Relaxed structures from a DFT study of interstitial H near the interface of HfSiO4 on Si(001)

They can include metastable forms and reference structures, such as a clean host or a free molecule. Learned potentials proposed many of the starting structures, and made any amorphous part.

A periodic cell (H5Hf19O88Si123, net moment 1 μB), relaxed in HSE06:
235
Lattice="10.8885 0 0 0 10.8885 0 -1.2979 0.0441 32.6726" pbc="T T T"
O 1.19 3.929 0.089
O 3.587 6.807 0.094
O 9.241 1.416 0.157
Si 4.817 5.763 0.444
Si 0.241 5.218 0.467
Si 5.619 10.238 0.457
Si 8.101 2.489 0.635
Si 7.42 8.645 0.64
Si 10.343 0.334 0.701
Si 2.543 7.916 0.73
Si 2.268 2.878 0.759
Si 9.32 4.173 1.734
Si 6.476 1.228 1.768
Si 6.443 6.861 1.797
Si 3.837 4.142 1.909
Si 3.835 9.518 1.857
Si 9.178 9.562 1.893
Si 1.033 1.402 2.052
Si 1.095 6.72 2.066
Si 5.184 2.674 3.149
Si 7.88 5.477 3.086
Si 10.548 8.163 3.225
Si 2.46 10.873 3.229
Si 7.845 0.017 3.282
Si 10.569 2.837 3.288
Si 5.113 8.136 3.275
Si 2.497 5.419 3.386
Si 6.556 4.074 4.492
Si 3.8 1.372 4.571
Si 9.217 1.416 4.598
Si 9.181 6.804 4.561
Si 1.073 9.514 4.566
Si 6.486 9.515 4.609
Si 1.071 4.09 4.678
Si 3.814 6.817 4.694
Si 10.605 0.022 5.907
Si 7.87 2.758 5.947
Si 5.21 5.415 5.932
Si 10.565 5.475 5.949
Si 5.136 10.893 5.946
Si 2.434 2.695 5.969
Si 2.415 8.186 5.979
Si 7.848 8.153 5.951
Si 1.067 1.343 7.326
Si 6.512 1.369 7.278
Si 3.814 4.077 7.279
Si 9.233 4.102 7.325
Si 1.042 6.823 7.302
Si 6.522 6.783 7.337
Si 3.779 9.548 7.333
Si 9.233 9.541 7.255
Si 5.162 2.718 8.632
Si 2.431 5.448 8.611
Si -0.318 8.19 8.63
Si 7.878 10.892 8.622
Si -0.293 2.725 8.672
Si 7.883 5.44 8.709
Si 5.146 8.165 8.672
Si 2.421 10.892 8.705
Si 3.821 1.388 10.012
Si 9.209 1.354 10.013
Si 6.506 4.042 10.026
Si 1.101 4.099 10.001
Si 3.759 6.795 10.005
Si 9.246 6.844 10.025
Si 1.024 9.514 10.018
Si 6.537 9.537 10.011
Si 5.125 5.413 11.335
Si -0.26 5.477 11.341
Si 5.185 0.026 11.358
Si 7.842 2.672 11.409
Si 2.492 2.769 11.362
Si 2.372 8.14 11.36
Si 7.884 8.185 11.399
Si -0.33 10.88 11.368
Si 1.106 1.37 12.609
Si 9.246 4.105 12.633
Si 3.764 9.547 12.613
Si 6.495 6.754 12.66
Si 6.483 1.329 12.849
Si 3.829 4.109 12.805
Si 1.063 6.787 12.796
Si 9.222 9.547 12.802
Si -0.202 2.779 13.896
Si 5.019 8.081 13.901
Si 2.453 0.033 13.975
Si 7.853 5.393 14.008
Si -0.307 8.164 14.138
Si 5.162 2.751 14.222
Si 2.468 5.466 14.181
Si 7.883 10.886 14.232
H 5.921 8.983 14.76
Si 9.347 1.491 15.257
Si 1.074 4.036 15.406
Si 9.084 6.824 15.388
Si 1.163 9.565 15.369
Si 3.703 1.358 15.475
Si 3.843 6.875 15.518
Si 6.613 4.092 15.558
Si 6.982 9.837 16.196
Si -0.121 0.202 16.556
Si -0.491 5.317 16.55
Si 5.647 5.929 16.663
Si 8.375 2.986 16.777
Si 2.775 8.575 16.799
Si 2.037 2.425 16.864
Si 7.373 7.571 16.896
Si 4.967 10.845 16.868
O 9.376 4.221 17.219
O 0.929 1.253 17.309
O 3.902 9.668 17.507
O 0.305 6.22 17.638
H 10 10.351 17.585
H 5.239 5.582 18.048
O 5.273 0.947 18.141
O 8.224 2.074 18.089
O 2.107 8.24 18.255
O 2.367 2.957 18.355
O 7.679 7.441 18.503
Hf 0.595 7.194 19.277
O 3.134 0.667 19.677
Si 4.756 1.046 19.654
O -0.321 0.467 19.827
O 9.92 8.574 19.765
Hf 3.205 9.437 19.889
Hf 8.833 1.742 19.951
Hf 1.524 2.129 20.002
O 9.848 5.9 20.023
O 4.166 7.758 20.08
O -0.116 3.272 20.159
O 7.508 0.403 20.3
O 5.079 2.474 20.299
O 4.347 5.075 20.268
O 1.963 6.28 20.279
O 1.273 9.234 20.309
O 8.335 3.661 20.446
Hf 8.263 7.285 20.377
Si -0.226 9.859 20.492
O 5.2 10.56 20.466
Si 9.723 4.405 20.73
Si 3.52 6.402 20.722
Si 4.232 3.661 21.042
O 2.69 3.222 21.102
O 7.59 8.991 21.26
Si 6.625 10.372 21.432
O 7.063 6.234 21.678
O 1.378 0.976 21.897
O 9.323 1.667 22.106
O 3.162 9.783 22.055
O -0.611 9.917 22.053
O 9.952 4.744 22.306
O 3.596 6.619 22.3
O 9.293 7.373 22.362
O 4.881 3.92 22.536
O 5.733 9.254 22.599
Si 2.655 0.315 22.718
O 6.916 0.568 22.652
O 3.813 1.377 22.936
Si 8.013 1.673 23.121
Si 9.657 6.047 23.233
Hf 7.337 8.015 23.191
Hf -0.193 0.403 23.31
Hf 6.559 5.048 23.345
Hf 4.126 8.212 23.332
O 7.324 3.11 23.366
O 5.729 6.975 23.891
O 2.082 7.997 24.042
O 8.251 5.909 24.07
O 1.835 10.907 24.097
Hf 4.561 2.698 24.218
O 0.043 6.191 24.188
O 8.9 1.002 24.349
O 7.843 9.138 24.664
Si 1.335 6.826 24.896
O 5.661 1.315 25.026
O -0.245 10.037 24.952
O 5.625 4.389 25.181
O 2.427 5.673 25.238
O 3.96 9.224 25.178
O 3.001 3.128 25.345
Hf 1.729 9.443 25.724
Hf 8.851 10.325 25.798
Si 2.517 4.396 26.226
O 0.946 7.693 26.203
Si 5.901 1.101 26.585
Si 4.51 9.28 26.704
O 7.434 0.679 26.921
O -1.071 1.177 26.967
O 1.064 4.271 26.951
O 5.626 8.169 27.076
O 5.051 10.738 27.091
Hf 5.706 4.425 27.226
O 1.19 10.644 27.211
O 5.621 2.498 27.309
O 8.97 9.183 27.413
O 3.581 4.613 27.46
O 3.144 9.118 27.534
O 7.622 4.714 27.748
Si 0.195 0.776 27.829
O 1.115 2.012 28.413
Si 5.781 7.654 28.629
Hf 8.398 1.094 28.683
O 5.177 6.145 28.654
Hf 0.587 4.089 28.792
O 9.558 3.202 28.895
Si 8.462 8.894 28.909
Si 8.637 4.59 28.997
O 7.365 7.691 28.998
O 3.521 0.843 29.082
O -0.933 5.598 29.074
O -0.599 0.297 29.191
O 7.837 10.267 29.476
Si 2.293 1.69 29.591
O 5.248 3.813 29.558
O 4.887 8.563 29.596
Hf 3.669 5.038 29.711
O 1.605 5.708 29.655
Hf 3.335 9.778 29.683
O 7.166 2.075 29.786
O -1.1 8.5 29.826
O 2.394 3.302 29.9
O 1.6 8.778 29.936
O 7.717 4.544 30.339
Si 6.544 3.394 30.437
Hf 0.16 7.007 30.408
O 1.561 0.663 30.618
Hf 0.178 10.092 30.748
O 3.96 5.377 31.601
O 3.84 10.256 31.581
O -0.955 6.088 31.738
H 6.549 8.289 31.945
O 6.114 3.178 31.969
O 0.4 8.411 32.063
O -1.05 10.771 32.066
H 1.666 2.223 32.333

A periodic cell (H5Hf19O88Si123, charge +1), relaxed in HSE06:
235
Lattice="10.8885 0 0 0 10.8885 0 -1.2979 0.0441 32.6726" pbc="T T T"
O 1.204 3.934 0.092
O 3.606 6.816 0.102
O 9.253 1.424 0.16
Si 4.833 5.768 0.442
Si 0.255 5.222 0.464
Si 5.631 10.244 0.456
Si 8.112 2.497 0.633
Si 7.435 8.653 0.634
Si 10.354 0.342 0.702
Si 2.556 7.922 0.729
Si 2.284 2.882 0.755
Si 9.336 4.177 1.733
Si 6.49 1.234 1.766
Si 6.462 6.868 1.792
Si 3.852 4.147 1.906
Si 3.851 9.523 1.859
Si 9.191 9.567 1.891
Si 1.049 1.408 2.05
Si 1.11 6.723 2.064
Si 5.199 2.68 3.144
Si 7.898 5.485 3.082
Si 10.564 8.169 3.22
Si 2.477 10.88 3.227
Si 7.86 0.023 3.279
Si 10.587 2.843 3.286
Si 5.135 8.142 3.273
Si 2.514 5.424 3.382
Si 6.574 4.079 4.484
Si 3.816 1.379 4.568
Si 9.235 1.419 4.592
Si 9.199 6.81 4.556
Si 1.09 9.518 4.56
Si 6.507 9.523 4.611
Si 1.09 4.095 4.677
Si 3.835 6.821 4.687
Si 5.153 0.014 5.943
Si 10.624 0.027 5.901
Si 7.888 2.763 5.938
Si 5.229 5.418 5.924
Si 10.584 5.481 5.945
Si 7.873 8.161 5.949
Si 2.452 2.701 5.969
Si 2.436 8.191 5.968
Si 1.083 1.347 7.321
Si 6.531 1.379 7.275
Si 3.835 4.084 7.277
Si 9.251 4.104 7.315
Si 1.07 6.825 7.293
Si 6.54 6.789 7.324
Si 9.264 9.543 7.257
Si 3.794 9.556 7.324
Si 5.179 2.725 8.635
Si 2.452 5.451 8.609
Si -0.266 8.199 8.63
Si 7.899 10.896 8.611
Si -0.276 2.729 8.663
Si 7.901 5.448 8.692
Si 5.161 8.168 8.657
Si 2.439 10.897 8.699
Si 3.833 1.391 10.008
Si 9.226 1.357 10.002
Si 1.121 4.097 9.993
Si 6.53 4.059 10.024
Si 3.771 6.817 10.001
Si 9.292 6.831 9.993
Si 1.07 9.519 10.038
Si 6.545 9.543 9.99
Si 5.209 0.038 11.349
Si 5.098 5.409 11.333
Si -0.233 5.471 11.337
Si 7.95 8.216 11.341
Si 7.863 2.682 11.396
Si 2.502 2.769 11.363
Si 2.416 8.143 11.403
Si -0.31 10.886 11.357
Si 6.723 6.591 12.496
Si 1.122 1.359 12.61
Si 9.304 4.063 12.624
Si 3.813 9.578 12.652
Si 6.49 1.353 12.823
Si 3.826 4.105 12.822
Si 1.068 6.79 12.798
Si 9.242 9.555 12.791
H 6.037 7.475 13.668
Si -0.198 2.729 13.918
Si 2.451 0.037 13.992
Si 7.932 5.322 14.032
Si -0.315 8.16 14.134
Si 5.157 2.738 14.221
Si 2.461 5.472 14.183
Si 7.841 10.865 14.183
Si 4.977 8.451 14.329
Si 9.301 1.452 15.267
Si 1.05 4.045 15.412
Si 9.08 6.833 15.402
Si 1.141 9.558 15.366
Si 3.663 1.397 15.491
Si 6.601 4.069 15.554
Si 3.796 6.864 15.593
Si 6.537 9.56 15.743
Si -0.149 0.183 16.557
Si -0.505 5.321 16.571
Si 5.627 5.888 16.68
Si 8.359 2.967 16.788
Si 2.698 8.565 16.843
Si 4.873 10.832 16.847
Si 1.99 2.44 16.876
Si 7.322 7.552 16.878
O 9.356 4.211 17.207
O 0.891 1.254 17.281
O 3.828 9.667 17.488
H 9.985 10.32 17.588
O 0.296 6.21 17.655
O 5.322 0.846 18.133
O 8.216 2.05 18.09
H 5.253 5.513 18.065
O 2.025 8.263 18.287
O 2.328 2.953 18.365
O 7.638 7.532 18.476
Hf 0.564 7.179 19.315
O 3.134 0.658 19.644
Si 4.763 1.02 19.637
O -0.33 0.454 19.836
O 9.898 8.575 19.773
Hf 8.823 1.727 19.969
Hf 1.514 2.129 20.034
O 9.802 5.894 20.006
O 4.135 7.756 20.04
Hf 3.172 9.445 19.97
O 5.07 2.469 20.245
O -0.127 3.273 20.162
O 7.482 0.405 20.309
O 4.34 5.071 20.252
O 1.949 6.266 20.29
O 8.316 3.648 20.436
Hf 8.226 7.299 20.372
O 1.246 9.208 20.377
Si -0.25 9.851 20.52
O 5.18 10.557 20.494
Si 9.699 4.401 20.725
Si 3.514 6.399 20.712
Si 4.243 3.654 21.025
O 2.7 3.216 21.106
O 7.576 8.996 21.268
Si 6.608 10.374 21.455
O 7.046 6.24 21.662
O 1.378 0.968 21.903
O 9.314 1.669 22.107
O 3.157 9.787 22.081
O -0.648 9.926 22.075
O 9.937 4.747 22.296
O 3.612 6.632 22.285
O 9.284 7.373 22.333
O 4.899 3.906 22.514
O 5.726 9.254 22.616
Si 2.652 0.322 22.744
O 6.91 0.574 22.665
O 3.814 1.381 22.935
Si 8.011 1.677 23.132
Si 9.654 6.055 23.217
Hf 7.342 8.015 23.201
Hf -0.199 0.403 23.334
Hf 6.556 5.045 23.347
O 7.333 3.118 23.373
Hf 4.134 8.201 23.361
O 5.732 6.972 23.902
O 2.088 7.999 24.045
O 8.247 5.93 24.055
O 1.83 10.92 24.118
Hf 4.561 2.704 24.221
O 0.044 6.205 24.163
O 8.902 1.007 24.357
O 7.845 9.145 24.663
Si 1.332 6.827 24.891
O 5.655 1.319 25.029
O -0.249 10.036 24.962
O 5.623 4.394 25.171
O 2.422 5.671 25.227
O 3.959 9.23 25.189
O 3.001 3.131 25.342
Hf 1.729 9.44 25.743
Hf 8.848 10.326 25.814
Si 2.515 4.399 26.223
O 0.94 7.687 26.201
Si 5.898 1.108 26.589
Si 4.512 9.287 26.715
O 7.432 0.684 26.923
O 1.062 4.276 26.948
O 9.815 1.175 26.969
O 5.629 8.178 27.083
O 5.048 10.747 27.098
Hf 5.706 4.435 27.228
O 1.179 10.634 27.227
O 5.624 2.509 27.306
O 8.964 9.18 27.42
O 3.581 4.62 27.455
O 3.141 9.121 27.539
O 7.62 4.726 27.747
Si 0.192 0.779 27.837
O 1.117 2.015 28.409
Si 5.78 7.659 28.637
Hf 8.393 1.102 28.688
O 5.174 6.15 28.653
Hf 0.587 4.093 28.79
O 9.557 3.211 28.891
Si 8.458 8.898 28.917
Si 8.638 4.6 28.994
O 7.362 7.694 29.01
O 3.526 0.847 29.079
O -0.93 5.607 29.073
O -0.604 0.311 29.201
O 7.834 10.273 29.48
Si 2.297 1.694 29.586
O 5.251 3.821 29.555
O 4.882 8.568 29.601
Hf 3.669 5.043 29.71
O 1.607 5.712 29.653
Hf 3.333 9.786 29.687
O 7.165 2.082 29.793
O -1.101 8.508 29.832
O 2.395 3.306 29.896
O 1.599 8.779 29.936
O 7.719 4.554 30.337
Si 6.546 3.406 30.437
Hf 0.163 7.013 30.402
O 1.569 0.66 30.611
Hf 0.18 10.095 30.746
O 3.969 5.379 31.6
O 3.845 10.264 31.586
O -0.946 6.093 31.738
H 6.568 8.297 31.941
O 6.121 3.191 31.973
O 0.41 8.415 32.066
O -1.038 10.774 32.074
H 1.684 2.227 32.332

A periodic cell (H5Hf19O88Si123, net moment 1 μB), relaxed in HSE06:
235
Lattice="10.8885 0 0 0 10.8885 0 -1.2979 0.0441 32.6726" pbc="T T T"
O 1.189 3.933 0.094
O 3.597 6.812 0.099
O 9.25 1.419 0.159
Si 4.827 5.767 0.436
Si 5.623 10.242 0.447
Si 0.248 5.228 0.46
Si 8.111 2.495 0.63
Si 7.425 8.65 0.637
Si 10.353 0.338 0.698
Si 2.551 7.923 0.726
Si 2.27 2.882 0.757
Si 9.327 4.179 1.733
Si 6.481 1.234 1.76
Si 6.448 6.868 1.796
Si 3.842 4.146 1.902
Si 3.843 9.524 1.857
Si 9.183 9.567 1.889
Si 1.037 1.409 2.054
Si 1.101 6.728 2.062
Si 5.187 2.678 3.144
Si 7.884 5.483 3.085
Si 10.55 8.168 3.222
Si 2.464 10.878 3.229
Si 7.848 0.023 3.277
Si 10.572 2.843 3.289
Si 5.121 8.143 3.278
Si 2.501 5.423 3.38
Si 6.556 4.079 4.488
Si 3.801 1.379 4.569
Si 9.216 1.421 4.595
Si 9.184 6.81 4.56
Si 1.073 9.519 4.563
Si 6.494 9.525 4.613
Si 1.075 4.097 4.678
Si 3.817 6.82 4.691
Si 5.135 0.014 5.949
Si 10.603 0.026 5.908
Si 7.866 2.762 5.946
Si 5.21 5.418 5.933
Si 2.436 2.702 5.973
Si 10.568 5.482 5.952
Si 2.415 8.19 5.974
Si 7.854 8.16 5.957
Si 1.063 1.347 7.323
Si 6.505 1.382 7.284
Si 3.813 4.085 7.287
Si 9.229 4.106 7.319
Si 1.046 6.83 7.305
Si 6.52 6.789 7.333
Si 9.24 9.544 7.267
Si 3.776 9.551 7.328
Si 2.433 5.46 8.623
Si 7.864 10.892 8.625
Si -0.299 2.729 8.67
Si 5.157 2.731 8.655
Si 7.88 5.446 8.707
Si -0.3 8.196 8.652
Si 5.137 8.165 8.676
Si 2.417 10.893 8.704
Si 3.809 1.382 10.016
Si 9.197 1.357 10.001
Si 1.095 4.103 9.994
Si 6.496 4.074 10.041
Si 3.758 6.806 10.027
Si 9.246 6.841 10.019
Si 1.053 9.514 10.044
Si 6.52 9.537 10.011
Si -0.257 5.48 11.349
Si 7.829 2.679 11.402
Si 2.476 2.771 11.366
Si 5.129 5.45 11.386
Si 2.413 8.16 11.426
Si 7.871 8.174 11.392
Si -0.341 10.882 11.358
Si 5.155 10.901 11.379
Si 1.087 1.363 12.595
Si 9.23 4.107 12.617
Si 6.478 6.821 12.723
Si 3.811 9.541 12.731
Si 6.462 1.336 12.824
Si 3.817 4.104 12.802
Si 1.06 6.792 12.804
Si 9.202 9.543 12.766
Si -0.254 2.747 13.902
Si 2.39 0.03 14.015
Si 7.837 5.381 14.011
Si -0.345 8.166 14.134
Si 5.159 8.207 14.145
Si 5.128 2.724 14.233
Si 2.476 5.469 14.19
Si 7.812 10.834 14.192
Si 9.278 1.433 15.239
Si 1.046 4.031 15.361
Si 9.06 6.817 15.376
Si 1.11 9.524 15.385
Si 3.643 1.364 15.493
Si 6.598 4.058 15.54
Si 3.848 6.855 15.548
H 3.738 9.535 15.642
Si 6.488 9.476 15.674
Si -0.18 0.17 16.541
Si -0.5 5.314 16.544
Si 5.619 5.846 16.691
Si 2.89 8.681 16.745
Si 8.362 2.957 16.77
Si 1.972 2.432 16.857
Si 7.317 7.526 16.878
Si 4.856 10.772 16.862
O 0.87 1.25 17.237
O 9.367 4.2 17.171
O 0.301 6.204 17.62
H 9.935 10.367 17.6
O 3.938 9.684 17.797
O 5.35 0.902 18.084
O 8.239 2.064 18.088
H 5.26 5.463 18.078
O 2.125 8.267 18.201
O 2.305 2.96 18.338
O 7.663 7.534 18.472
Hf 0.654 7.244 19.22
Si 4.801 1.052 19.595
O 3.171 0.712 19.665
O 9.953 8.597 19.739
O -0.279 0.49 19.823
Hf 3.241 9.446 19.845
Hf 8.872 1.763 19.956
Hf 1.549 2.137 20.032
O 9.85 5.923 19.986
O 4.18 7.766 20.121
O 5.115 2.498 20.225
O -0.095 3.29 20.156
O 7.55 0.424 20.299
O 4.362 5.095 20.259
O 1.97 6.294 20.259
Hf 8.293 7.319 20.346
O 1.305 9.254 20.295
O 8.358 3.679 20.43
Si -0.189 9.875 20.479
O 5.235 10.59 20.454
Si 9.744 4.436 20.705
Si 3.52 6.408 20.733
Si 4.278 3.667 21.009
O 2.734 3.235 21.099
O 7.616 9.015 21.244
Si 6.648 10.395 21.419
O 7.098 6.256 21.648
O 1.404 0.993 21.908
O -0.583 9.934 22.039
O 9.352 1.685 22.108
O 3.192 9.803 22.069
O 9.976 4.774 22.281
O 3.583 6.605 22.315
O 9.317 7.4 22.337
O 4.936 3.918 22.5
O 6.939 0.589 22.644
O 5.759 9.271 22.585
Si 2.685 0.326 22.725
O 3.836 1.397 22.938
Si 8.038 1.689 23.118
Si 9.682 6.074 23.207
Hf 7.357 8.034 23.165
Hf -0.169 0.413 23.305
Hf 6.592 5.071 23.315
Hf 4.135 8.228 23.3
O 7.357 3.127 23.367
O 5.751 6.984 23.854
O 8.278 5.933 24.046
O 2.095 8.019 24.034
O 1.858 0.039 24.105
Hf 4.598 2.72 24.196
O 0.065 6.21 24.168
O 8.921 1.008 24.345
O 7.864 9.143 24.654
Si 1.353 6.842 24.883
O -0.225 10.042 24.948
O 5.693 1.337 25.014
O 5.655 4.414 25.167
O 2.446 5.689 25.229
O 3.983 9.221 25.165
O 3.038 3.149 25.329
Hf 1.746 9.454 25.713
Hf 8.868 10.329 25.785
Si 2.542 4.41 26.21
O 0.965 7.702 26.196
Si 5.921 1.117 26.571
Si 4.534 9.291 26.688
O 7.45 0.682 26.914
O 1.09 4.277 26.938
O -1.054 1.184 26.962
O 5.653 8.188 27.074
O 5.061 10.757 27.067
Hf 5.728 4.441 27.202
O 1.204 10.64 27.219
O 5.649 2.514 27.3
O 8.986 9.194 27.41
O 3.604 4.626 27.45
O 3.171 9.128 27.529
O 7.64 4.731 27.741
Si 0.211 0.78 27.825
O 1.132 2.018 28.405
O 5.195 6.157 28.645
Si 5.799 7.666 28.625
Hf 8.412 1.101 28.672
Hf 0.606 4.098 28.776
O 9.577 3.216 28.884
Si 8.478 8.904 28.903
Si 8.655 4.602 28.988
O 7.382 7.7 28.999
O 3.536 0.849 29.078
O -0.914 5.611 29.067
O -0.586 0.309 29.19
O 7.852 10.277 29.473
Si 2.308 1.698 29.584
O 5.265 3.822 29.558
O 1.622 5.717 29.645
O 4.903 8.57 29.596
Hf 3.69 5.046 29.697
Hf 3.348 9.781 29.664
O 7.187 2.084 29.783
O -1.085 8.511 29.823
O 2.411 3.311 29.889
O 1.611 8.785 29.928
O 7.737 4.554 30.332
Si 6.564 3.404 30.43
Hf 0.175 7.014 30.395
O 1.573 0.675 30.614
Hf 0.193 10.102 30.741
O 3.971 5.387 31.594
O 3.844 10.258 31.575
O -0.939 6.097 31.732
H 6.558 8.29 31.945
O 6.133 3.188 31.965
O 0.416 8.419 32.058
O -1.033 10.776 32.069
H 1.66 2.226 32.327
